Compound  Space group  System  Theory  Remark  Result
InAs  F-43m  As on In's site at the intrinsic stacking fault on (111), charge 0, relative to its site in the bulk  HSE06 on r2SCAN geometries (VASP)  not checked against measurements  site energy (0.4 Å from the fault's middle towards the cation face, in hexagonal stacking) -0.051 eV; site energy (3.1 Å from the fault's middle towards the anion face, in hexagonal stacking) -0.009 eV
Ge  Fd-3m  interstitial oxygen at an extrinsic stacking fault (ESF) on the (111) plane, defect charge 0, most favorable bulk site taken as zero  HSE06 on r2SCAN geometries (VASP)  not checked against measurements  site energy (2.1 Å from the fault's middle, beside 2 Ge) -0.044 eV; site energy (3.3 Å from the fault's middle, beside 2 Ge) -0.077 eV
SiC  P63mc  Sn on Si's site at the triple Shockley stacking fault (5,3) on (0001), 4H polytype, Zhdanov numbers counted towards the Si face, charge 0, relative to its hexagonal site in the bulk  r2SCAN (VASP)  not checked against measurements  site energy (0.9 Å from the fault's middle towards the anion face, in cubic stacking) 0.045 eV; site energy (1.6 Å from the fault's middle towards the cation face, in hexagonal stacking) -0.002 eV; site energy (3.5 Å from the fault's middle towards the anion face, in cubic stacking) 0.042 eV; site energy (4.1 Å from the fault's middle towards the cation face, in cubic stacking) 0.040 eV; site energy (13.5 Å from the fault's middle towards the anion face, in cubic stacking) 0.043 eV
Al  Fm-3m  Ru replacing Al at the coherent twin interface with (111) twin plane, ΔE = E(site) − E(bulk site)  r2SCAN (VASP)  not checked against measurements; the reference site may not be converged  site energy (0.0 Å from the fault's middle, in hexagonal stacking) 0.011 eV; site energy (2.3 Å from the fault's middle, in cubic stacking) 0.199 eV; site energy (4.6 Å from the fault's middle, in cubic stacking) -0.013 eV; site energy (6.9 Å from the fault's middle, in cubic stacking) 0.029 eV
Si  P6_3/mmc  substitutional Ge on the Si site at the I3 (T2) (0001) stacking fault, defect charge 0, its bulk site taken as zero  HSE06 on r2SCAN geometries (VASP)  not checked against measurements  site energy (1.2 Å from the fault's middle, in hexagonal stacking) -0.004 eV; site energy (2.0 Å from the fault's middle, in cubic stacking) 0.014 eV
GaAs  F-43m  interstitial Cu atom at an intrinsic stacking fault (ISF) on (111), net charge +1, measured from its minimum-energy bulk position on whichever side of the polar fault is lower in energy  r2SCAN (VASP)  not checked against measurements; uncertain by about 0.005 eV from the potential step across the fault  site energy (4.8 Å from the fault's middle towards the anion face, beside 3 As and 3 Ga) -0.006 eV; site energy (11.1 Å from the fault's middle towards the anion face, beside 4 As) 0.002 eV; site energy (11.4 Å from the fault's middle towards the anion face, beside 3 As and 3 Ga) 0.010 eV
Ru  Fm-3m  Pb substituting for Ru at an intrinsic stacking fault (ISF) on (111), ΔE = E(site) − E(bulk site)  r2SCAN (VASP)  not checked against measurements; the reference site may not be converged  site energy (1.1 Å from the fault's middle, in hexagonal stacking) 1.026 eV; site energy (3.2 Å from the fault's middle, in cubic stacking) 0.290 eV; site energy (5.4 Å from the fault's middle, in cubic stacking) -0.072 eV; site energy (9.8 Å from the fault's middle, in cubic stacking) -0.058 eV
AlSb  F-43m  As substituting for Sb at an intrinsic stacking fault (ISF) on (111), defect charge 0, its bulk site taken as zero  PBEsol on rescaled r2SCAN geometries (VASP)  not checked against measurements  site energy (0.5 Å from the fault's middle towards the anion face, in hexagonal stacking) 0.015 eV; site energy (3.1 Å from the fault's middle towards the cation face, in hexagonal stacking) 0.010 eV; site energy (4.0 Å from the fault's middle towards the anion face, in cubic stacking) 0.006 eV
InP  F-43m  Zr substituting for In at an intrinsic stacking fault (ISF) on (111), net charge +1, measured from its energy in the bulk on whichever side of the polar fault is lower in energy  HSE06 on r2SCAN geometries (VASP)  not checked against measurements; uncertain by about 0.005 eV from the potential step across the fault  site energy (0.4 Å from the fault's middle towards the cation face, in hexagonal stacking) -0.067 eV; site energy (3.0 Å from the fault's middle towards the anion face, in hexagonal stacking) -0.029 eV
GaP  F-43m  substitutional Mg on the Ga sublattice at an anti-phase boundary on (110), after lateral translation from the ideal structure, q = -1, ΔE = E(defect at fault) − E(defect in bulk)  PBEsol on rescaled r2SCAN geometries (VASP)  not checked against measurements; the reference site may not be converged  site energy (0.9 Å from the fault's middle, beside 3 P and 1 Ga) 0.532 eV; site energy (2.9 Å from the fault's middle, beside 4 P) -0.145 eV
Al3Sc  Pm-3m  substitutional Nb on the Al sublattice at an anti-phase boundary on (111), with a 1/2[1-10] translation across the fault, measured from the value at its bulk site  RPBE on rescaled r2SCAN geometries (VASP)  not checked against measurements  site energy (1.1 Å from the fault's middle, beside 8 Al and 4 Sc) -0.119 eV; site energy (1.1 Å from the fault's middle, beside 9 Al and 3 Sc) -1.230 eV